Q: What does DFT (r2SCAN) give for Pd$_8$GeSi$_7$ [No. 8] (remark: doubtful: it includes the strain energy of another functional's geometry)?
A: The ΔH$_f$ is -0.50 eV per atom.

In experiments on ZrO2 (phase not stated), the formation enthalpy is -1100.8 kJ/mol, or -3.803 eV/atom (298 K).
Q: What does r²SCAN+rVV10 give for c-ZrO$_2$?
A: The ΔH$_f$ is -3.76 eV per atom.

Q: What does SevenNet-l3i5 (machine-learned potential) give for the ruthenium platinum nickel silicide RuPt$_2$Ni$_3$Si$_3$ [No. 38]?
A: The ΔH$_f$ is -0.65 eV per atom.

Q: What does DFT (PBEsol) give for the copper oxide CuO$_2$ [No. 63] (remark: doubtful: it includes the strain energy of another functional's geometry)?
A: The ΔH$_f$ is -0.10 eV per atom.

Task: estimate the DFT (PBE) result for KNbNCl [P-6m2] (remark: doubtful: it includes the strain energy of another functional's geometry).
Answer: ΔH$_f$ -0.61 eV per atom

Task: estimate the TPSS result for WTaS2Se2 [P3m1] (remark: doubtful: it includes the strain energy of another functional's geometry).
Answer: ΔH$_f$ -0.77 eV per atom

Q: What does PET-OMat-S (machine-learned potential) give for SbB$_5$N$_6$ [No. 38] (remark: doubtful: it includes the strain energy of another functional's geometry)?
A: The ΔH$_f$ is -0.40 eV per atom.

Q: What does PW91 give for a sheet of MoWSe4 (remark: doubtful: it includes the strain energy of another functional's geometry)?
A: The ΔH$_f$ is -0.63 eV per atom.

Task: estimate the PBEsol+D3 result for InGa2Al3P6 [Cm] (remark: doubtful: it includes the strain energy of another functional's geometry).
Answer: ΔH$_f$ -0.44 eV per atom

Q: What does vdW-DF-C09 give for the titanium platinum telluride TiPtTe$_4$ [No. 10] (remark: doubtful: it includes the strain energy of another functional's geometry)?
A: The ΔH$_f$ is -0.39 eV per atom.

Task: estimate the LAK result for Zr3NbC4 [Pm-3m] (remark: doubtful: it includes the strain energy of another functional's geometry).
Answer: ΔH$_f$ -0.87 eV per atom

Q: What does DFT (PBE) give for In$_5$P$_3$As$_2$ [No. 160]?
A: The ΔH$_f$ is -0.23 eV per atom.